r²SCAN predicts that Ge3 Hf1 O8 [C2/m] (remark: doubtful: it includes the strain energy of another functional's geometry) has an energy of formation of -2.31 eV per atom.

PET-OMat-S (machine-learned potential) predicts that Ge3 Pb4 Sn3 [Imm2] (remark: without LO-TO splitting) has a top optical phonon of 203 cm⁻¹.